Relaxed structures from a DFT study of Ga on Si's site near the interface of Si3N4 on the polar faces of Al0.25Ga0.75N

They can include metastable forms and reference structures, such as a clean host or a free molecule. Learned potentials proposed many of the starting structures, and made any amorphous part.

A periodic cell (Al20Ga56H21N146Si49, charge -1), relaxed in HSE06:
292
Lattice="11.4786 0 0 -0.4415 11.4701 0 -0.3003 -0.2072 23.7841" pbc="T T T"
H 7.297 10.316 0.017
N 10.203 1.206 0.477
N 0.042 6.634 0.538
N 9.178 4.413 0.68
N 6.998 1.983 0.799
N 3.837 2.719 0.833
N 0.755 3.526 0.838
N 6.099 5.032 0.77
N 2.128 8.902 0.842
N 10.567 9.684 0.824
N 4.312 11.077 0.772
N 8.31 7.375 0.918
N 5.248 8.043 0.912
N 1.641 0.418 0.954
N 3.106 5.809 0.961
N 7.476 10.423 1.004
Ga 8.749 2.501 1.245
Ga 10.144 7.86 1.333
Al 9.255 10.972 1.317
Ga 6.544 0.277 1.421
Ga 3.368 0.896 1.43
Al 0.41 1.681 1.355
Ga 5.693 3.194 1.395
Ga 10.956 4.874 1.395
Ga 7.841 5.577 1.446
Ga 1.792 7.052 1.373
Al 0.843 10.191 1.42
Ga 2.584 4.096 1.457
Al 4.769 6.27 1.454
Ga 6.992 8.634 1.542
Ga 3.905 9.331 1.492
N 9.231 10.937 3.232
N 0.361 1.756 3.269
N 8.796 2.515 3.251
N 10.967 4.845 3.306
N 10.105 7.84 3.291
N 0.865 10.074 3.325
N 6.532 0.204 3.367
N 3.498 0.954 3.377
N 5.667 3.32 3.353
N 2.579 4.053 3.401
N 7.831 5.546 3.367
N 4.832 6.327 3.371
N 1.736 7.11 3.367
N 6.953 8.612 3.448
N 3.902 9.319 3.416
Ga 1.691 0.446 3.915
Ga 10.101 1.241 3.941
Ga 7.002 2.011 3.93
Al 3.046 5.826 3.917
Ga 10.549 9.646 3.93
Ga 3.908 2.753 3.986
Ga 0.807 3.519 3.964
Ga 9.206 4.284 3.954
Al 6.093 5.053 3.975
Ga -0.032 6.606 3.991
Ga 8.334 7.341 3.98
Al 5.221 8.076 4.012
Al 2.142 8.851 3.994
Ga 7.457 10.433 3.97
Ga 4.35 11.142 4.031
N 3.004 5.835 5.84
N 1.696 0.456 5.884
N 10.098 1.222 5.888
N 6.991 1.952 5.898
N 3.899 2.745 5.924
N 0.777 3.54 5.914
N 9.254 4.293 5.9
N 6.111 5.036 5.857
N -0.031 6.552 5.935
N 8.338 7.355 5.912
N 5.199 8.122 5.887
N 2.168 8.845 5.891
N 10.535 9.646 5.875
N 7.425 10.45 5.917
N 4.374 11.124 5.976
Al 6.552 0.207 6.536
Ga 8.764 2.491 6.52
Ga 5.672 3.251 6.537
Ga 2.572 4.044 6.522
Al 10.985 4.795 6.525
Ga 7.876 5.552 6.502
Ga 4.777 6.313 6.516
Al 1.725 7.082 6.482
Ga 10.116 7.87 6.536
Ga 6.98 8.641 6.511
Al 3.901 9.359 6.516
Ga 0.831 10.14 6.544
Ga 9.212 10.912 6.548
Ga 3.457 0.958 6.56
Ga 0.384 1.732 6.556
N 6.54 0.208 8.434
N 10.991 4.78 8.415
N 7.829 5.545 8.433
N 1.728 7.071 8.363
N 6.951 8.62 8.448
N 3.933 9.319 8.396
N 3.428 0.991 8.513
N 0.414 1.693 8.516
N 8.758 2.491 8.456
N 5.634 3.274 8.49
N 2.614 3.995 8.477
N 4.83 6.304 8.47
N 10.108 7.904 8.47
N 0.845 10.177 8.504
N 9.21 10.909 8.489
Ga 9.199 4.298 9.036
Ga -0.038 6.594 9.024
Ga 8.318 7.353 9.021
Al 5.228 8.081 9.029
Al 1.718 0.443 9.149
Ga 10.087 1.222 9.129
Ga 6.982 1.987 9.106
Al 3.9 2.745 9.107
Ga 0.844 3.505 9.133
Al 6.109 5.022 9.057
Ga 3.025 5.801 9.091
Ga 2.162 8.836 9.079
Ga 7.431 10.405 9.108
Ga 4.314 11.122 9.069
Ga 10.553 9.693 9.204
N 6.131 4.986 10.946
N -0.021 6.628 10.943
N 8.347 7.373 10.925
N 5.217 8.07 10.91
N 1.68 0.437 11.047
N 3.902 2.749 11.001
N 9.192 4.302 10.954
N 2.971 5.819 11.035
N 2.193 8.76 11.014
N 4.261 11.032 11.001
N 10.07 1.288 11.059
N 7.036 1.97 11.07
N 0.821 3.487 11.123
N 7.428 10.406 11.058
N 10.547 9.752 11.2
Ga 10.965 4.853 11.531
Ga 6.46 0.156 11.623
Al 0.358 1.688 11.637
Al 8.788 2.564 11.599
Ga 5.665 3.212 11.64
Ga 7.863 5.613 11.586
Ga 4.787 6.259 11.562
Ga 10.104 7.903 11.602
Ga 6.985 8.593 11.565
Al 3.918 9.247 11.598
Ga 3.456 0.94 11.707
Al 1.67 7.052 11.661
Ga 2.606 4.038 11.79
Ga 0.957 10.084 11.798
Ga 9.111 11.042 11.876
H 0.289 1.501 13.218
H 3.593 1.114 13.279
N 6.027 0.01 13.445
N 8.943 2.959 13.396
N 10.787 5.207 13.448
N 8.084 5.782 13.496
N 5.029 6.076 13.457
N 1.403 7.117 13.542
N 10.008 7.826 13.501
N 6.991 8.27 13.451
N 4.104 8.639 13.534
N 1.714 9.786 13.59
N 8.949 0.059 13.727
N 5.561 3.124 13.742
N 2.95 4.269 13.668
H -0.03 4.541 13.882
Si 9.146 4.571 13.937
H 4.296 9.584 13.905
H 6.535 3.366 13.954
Si 8.41 7.42 14.005
Si 5.512 7.587 14.041
Si -0.205 6.834 14.111
Si 4.553 4.635 14.224
H 0.444 2.674 14.327
Si 2.412 8.335 14.254
Si 6.968 11.202 14.442
Si 5.618 1.34 14.489
Si 8.848 1.664 14.517
N 0.531 3.445 14.997
Ga 0.988 10.644 14.956
Si 2.165 3.909 15.133
H 9.741 10.46 15.134
N 7.255 1.388 15.163
N 1.456 0.95 15.472
N 9.197 4.361 15.607
N 10.607 10.672 15.617
N 3.364 2.761 15.737
N 8.48 7.891 15.713
N 4.636 0.492 15.797
N 10.076 1.86 15.774
N 5.699 7.65 15.756
N 6.582 10.193 15.771
N -0.38 6.801 15.871
Si 10.593 3.479 16.02
N 4.707 4.842 15.957
N 2.81 8.09 15.977
Si -0.113 0.861 16.18
Si 2.983 1.209 16.188
H 9.067 5.168 16.198
N 1.948 5.263 16.265
Si 7.033 8.612 16.281
Si 4.367 7.947 16.728
Si 9.818 7.604 16.754
Si 5.267 10.877 16.762
H 6.413 2.063 16.921
Si 4.536 3.354 16.856
N 1.318 10.109 16.856
Si 0.492 5.759 17.01
Si 3.443 5.404 17.059
Si -0.303 10.223 17.216
N 4.261 9.578 17.391
N 11.059 4.223 17.471
Si 2.519 9.189 17.458
N 5.701 2.376 17.59
H 6.812 6.071 17.698
N 2.628 1.374 17.849
N 10.318 8.932 17.803
N -0.149 0.344 17.898
N 9.405 6.455 17.947
N 4.044 6.722 17.946
N 6.852 0.129 18.033
N 7.092 8.781 18.003
N 3.508 4.027 18.083
H 2.061 0.636 18.234
N 0.608 6.753 18.45
H 8.764 2.153 18.496
Si 7.935 6.012 18.649
Si 7.371 10.371 18.73
Si 2.677 2.759 18.823
Si 10.062 3.903 18.91
Si 5.925 1.289 19.005
N 9.639 2.224 19.009
N 8.356 4.45 19.2
Si 10.572 6.528 19.23
N 2.137 8.84 19.214
Si 10.358 0.699 19.295
N 8.974 10.68 19.375
Si 10.109 9.309 19.497
Si 6.501 8.138 19.561
Si 4.271 6.295 19.664
N 4.987 -0.037 19.82
N 1.286 3.045 19.834
Si 1.61 7.274 19.796
N 10.927 4.994 19.941
N 3.783 2.334 20.041
N 5.426 4.926 20.039
N 2.565 5.868 20.137
N 7.5 6.877 20.101
N 4.899 7.937 20.122
N 6.392 2.502 20.227
N 9.902 7.785 20.18
N 6.638 9.765 20.169
Si 7.105 4.072 20.291
N 2.145 0.324 20.384
N -0.018 9.899 20.443
Si 1.73 10.066 20.431
Si 1.121 4.671 20.473
Si 4.898 3.388 20.626
Si 3.776 0.755 20.664
Si 4.789 9.755 20.651
Si 1.133 1.609 20.911
N 10.992 0.943 21.014
H -0.372 10.714 20.955
Si 8.691 7.385 21.32
N 0.699 7.37 21.413
H 0.154 8.23 21.358
N 3.153 9.897 21.53
Si 7.267 10.101 21.764
N 8.378 0.285 22.027
N 7.353 4.332 22.035
N 0.772 4.838 22.189
N 9.543 6.039 22.221
N 8.202 8.752 22.18
N 4.078 0.949 22.344
N 4.522 3.658 22.286
N 5.542 10.16 22.257
H 7.573 0.83 22.351
Si 9.816 1.262 22.381
N 1.673 2.308 22.401
N 10.112 3.042 22.39
H 5.481 6.153 22.405
Si -0.169 6.247 22.496
Si 8.961 4.412 22.689
Si 5.775 4.761 22.799
Si 4.061 10.835 22.806
Si 3.429 2.423 22.894
Si 0.372 3.356 22.898
H 1.896 8.682 23.606
H 10.216 9.458 23.586
H 7.957 7.328 23.693
H 4.977 7.887 23.677

A periodic cell (Al20Ga55H21N146Si50), relaxed in r2SCAN:
292
Lattice="11.4786 0 0 -0.4415 11.4701 0 -0.3003 -0.2072 23.7841" pbc="T T T"
H 7.374 10.34 0.01
N 10.211 1.206 0.496
N 0.051 6.648 0.539
N 9.188 4.424 0.661
N 7.017 1.988 0.783
N 6.133 5.042 0.773
N 2.15 8.904 0.838
N 10.592 9.699 0.82
N 4.34 11.061 0.807
N 3.859 2.729 0.858
N 0.758 3.538 0.864
N 3.125 5.811 0.931
N 8.335 7.389 0.909
N 5.27 8.043 0.903
N 1.665 0.428 0.951
N 7.507 10.433 1.005
Ga 8.763 2.515 1.25
Ga 10.166 7.879 1.334
Al 9.282 10.979 1.334
Ga 6.573 0.283 1.426
Ga 3.392 0.899 1.446
Al 0.433 1.689 1.367
Ga 5.719 3.201 1.401
Ga 10.96 4.891 1.404
Ga 7.87 5.594 1.447
Al 4.789 6.273 1.443
Ga 1.812 7.054 1.367
Al 0.87 10.199 1.415
Ga 2.599 4.11 1.466
Ga 7.013 8.643 1.529
Ga 3.926 9.318 1.51
N 9.266 10.952 3.243
N 0.392 1.769 3.278
N 8.825 2.532 3.253
N 10.991 4.864 3.316
N 10.136 7.861 3.29
N 0.897 10.09 3.323
N 6.565 0.218 3.369
N 3.525 0.967 3.388
N 5.697 3.336 3.355
N 2.603 4.074 3.41
N 7.859 5.565 3.366
N 4.852 6.338 3.362
N 1.765 7.125 3.363
N 6.98 8.625 3.438
N 3.927 9.326 3.426
Ga 1.718 0.458 3.925
Ga 10.133 1.26 3.949
Ga 7.032 2.028 3.928
Al 3.071 5.846 3.928
Ga 10.588 9.663 3.936
Ga 3.936 2.771 3.985
Ga 0.833 3.534 3.973
Ga 9.231 4.304 3.956
Al 6.119 5.073 3.97
Ga -0.001 6.628 3.993
Ga 8.367 7.361 3.973
Al 5.251 8.086 4.006
Al 2.167 8.867 3.998
Ga 7.492 10.443 3.966
Ga 4.38 11.153 4.029
N 3.03 5.867 5.849
N 1.732 0.48 5.896
N 10.143 1.248 5.901
N 7.03 1.977 5.893
N 3.933 2.776 5.923
N 0.81 3.561 5.932
N 9.289 4.319 5.902
N 6.142 5.065 5.851
N 0.007 6.581 5.942
N 8.379 7.379 5.905
N 5.229 8.14 5.878
N 2.198 8.87 5.894
N 10.586 9.669 5.883
N 7.469 10.466 5.913
N 4.411 11.143 5.975
Al 6.594 0.228 6.514
Ga 8.802 2.517 6.511
Ga 5.71 3.28 6.526
Ga 2.61 4.077 6.525
Al 11.018 4.829 6.521
Ga 7.907 5.581 6.493
Ga 4.807 6.339 6.52
Al 1.757 7.12 6.503
Ga 10.152 7.897 6.539
Ga 7.01 8.652 6.495
Al 3.932 9.375 6.512
Ga 9.26 10.93 6.534
Ga 3.498 0.986 6.55
Ga 0.431 1.753 6.574
Ga 0.879 10.166 6.564
N 6.601 0.228 8.405
N 11.027 4.831 8.415
N 7.863 5.579 8.422
N 1.763 7.132 8.392
N 6.975 8.628 8.43
N 3.963 9.333 8.389
N 3.482 1.031 8.499
N 8.809 2.521 8.453
N 5.678 3.308 8.476
N 2.648 4.039 8.488
N 4.854 6.335 8.472
N 10.147 7.947 8.479
N 0.91 10.229 8.537
N 9.278 10.931 8.48
N 0.475 1.719 8.574
Ga 9.233 4.341 9.016
Al 6.139 5.062 9.045
Ga 0.001 6.646 9.041
Ga 8.352 7.385 9.018
Al 5.252 8.104 9.041
Ga 7.491 10.401 9.039
Ga 4.361 11.144 9.016
Ga 10.123 1.243 9.098
Ga 7.019 2.012 9.072
Al 3.947 2.78 9.098
Ga 0.873 3.567 9.103
Ga 3.053 5.852 9.111
Ga 2.211 8.892 9.139
Al 1.82 0.476 9.196
Ga 10.629 9.724 9.211
N 9.224 4.34 10.93
N 6.157 5.046 10.925
N 8.377 7.408 10.921
N 5.227 8.081 10.931
N 4.34 11.039 10.91
N 7.089 1.98 11.033
N 3.953 2.821 10.976
N 0.014 6.695 10.962
N 7.538 10.371 10.969
N 10.134 1.303 11.08
N 0.811 3.532 11.133
N 2.961 5.883 11.062
N 2.234 8.872 11.103
N 1.818 0.537 11.154
N 10.656 9.801 11.23
Al 0.432 1.732 11.406
Ga 6.562 0.113 11.465
Al 8.819 2.603 11.545
Ga 10.968 4.932 11.53
Ga 5.731 3.273 11.626
Ga 7.882 5.647 11.562
Ga 4.793 6.266 11.601
Ga 10.119 7.96 11.607
Ga 6.991 8.602 11.574
Al 3.996 9.311 11.645
Ga 2.619 4.063 11.725
Al 1.689 7.162 11.711
Ga 9.183 11 11.769
Ga 3.779 1.033 11.857
Ga 1.059 10.218 11.943
N 5.747 11.068 13.217
N 8.958 2.954 13.339
N 10.744 5.323 13.434
N 6.9 8.212 13.448
N 8.039 5.766 13.475
N 4.896 6.026 13.534
N 9.905 7.901 13.491
H 0.158 1.106 13.569
N 5.558 3.207 13.595
N 2.842 4.148 13.602
N 1.305 7.425 13.562
N 4.044 8.65 13.6
N 9.038 -0.079 13.728
H 2.566 1.18 13.669
Si 9.112 4.574 13.923
H -0.059 4.703 13.895
H 4.372 9.573 13.931
N 1.872 10.175 13.886
Si 5.447 1.065 13.951
H 0.108 2.973 13.998
H 6.473 3.437 13.988
Si 8.333 7.405 13.991
Si -0.278 6.968 14.109
Si 5.413 7.541 14.061
Si 4.45 4.486 14.162
H 9.326 10.906 14.32
Si 2.346 8.558 14.375
Si 6.959 11.048 14.37
Si 8.722 1.678 14.461
Si 2.879 0.131 14.655
N 7.11 1.27 14.848
N 0.33 3.459 14.857
Si 1.979 3.886 15.037
Si -0.046 0.847 15.073
N 4.528 0.228 15.339
N 10.701 10.724 15.39
N 10.042 1.756 15.612
N 9.082 4.281 15.591
N 2.535 2.392 15.748
N 8.392 7.825 15.7
N 6.556 10.131 15.743
N 1.684 1.188 15.767
N -0.446 6.801 15.842
N 5.59 7.601 15.781
N 4.32 4.247 15.88
Si 10.477 3.376 15.992
N 2.65 8.181 16.083
H 8.946 5.082 16.195
N 1.869 5.243 16.173
Si 6.96 8.547 16.281
Si 5.207 10.871 16.631
Si 9.765 7.618 16.709
Si 4.252 7.902 16.753
H 6.099 2.098 16.866
Si 3.865 2.734 16.859
Si -0.431 10.326 16.939
Si 3.381 5.185 17.006
Si 0.436 5.744 16.953
N 1.351 10.396 17.109
Si 1.566 0.555 17.431
N 11.015 4.147 17.415
N 4.233 9.592 17.392
N 5.283 1.967 17.465
Si 2.484 9.27 17.516
H 6.783 6.051 17.672
N 10.328 8.994 17.662
N 4.017 6.55 17.853
N 9.38 6.456 17.904
N 6.851 0.084 17.966
N 7.078 8.738 17.989
N 0.018 0.352 18.085
N 2.847 1.402 18.064
N 3.251 3.885 18.069
N 0.581 6.733 18.404
H 3.467 0.725 18.512
Si 7.915 6 18.61
Si 7.367 10.336 18.685
Si 5.891 1.176 18.931
Si 10.03 3.859 18.866
N 9.622 2.189 19.046
H 8.612 2.138 19.099
Si 2.584 2.795 19.083
N 8.325 4.42 19.132
Si 10.544 6.517 19.182
N 2.129 8.801 19.229
N 8.979 10.674 19.301
Si 10.367 0.68 19.353
Si 10.151 9.318 19.391
Si 6.483 8.11 19.54
Si 4.23 6.233 19.609
N 4.908 -0.043 19.804
Si 1.583 7.227 19.772
N 1.13 2.974 19.927
N 10.874 4.979 19.895
N 5.384 4.878 19.98
N 6.356 2.472 20.083
N 2.525 5.81 20.118
N 7.486 6.849 20.081
N 9.883 7.8 20.092
N 4.862 7.892 20.052
N 6.613 9.752 20.141
Si 7.082 4.053 20.228
N 3.675 2.354 20.26
N -0.027 9.848 20.446
N 2.131 0.287 20.471
Si 1.022 4.648 20.494
Si 1.705 10.022 20.467
Si 4.903 3.363 20.647
Si 4.76 9.706 20.65
Si 3.758 0.726 20.775
Si 1.085 1.532 21.033
H -0.413 10.626 20.995
N 10.963 0.856 21.103
Si 8.701 7.392 21.274
H 0.131 8.211 21.319
N 0.675 7.347 21.389
N 3.146 9.863 21.552
Si 7.256 10.088 21.743
N 8.345 0.284 22.028
N 7.363 4.287 21.981
N 8.212 8.753 22.143
N 0.733 4.832 22.199
N 9.54 6.047 22.194
N 5.533 10.118 22.244
N 4.591 3.631 22.318
H 7.539 0.81 22.386
N 4.108 0.917 22.422
Si 9.792 1.241 22.423
N 10.115 3.025 22.39
H 5.531 6.135 22.378
N 1.675 2.293 22.463
Si -0.181 6.257 22.508
Si 8.969 4.405 22.659
Si 5.819 4.751 22.809
Si 4.075 10.79 22.85
Si 3.455 2.421 22.922
Si 0.367 3.351 22.93
H 1.93 8.681 23.601
H 10.241 9.475 23.58
H 7.986 7.33 23.679
H 4.994 7.899 23.666
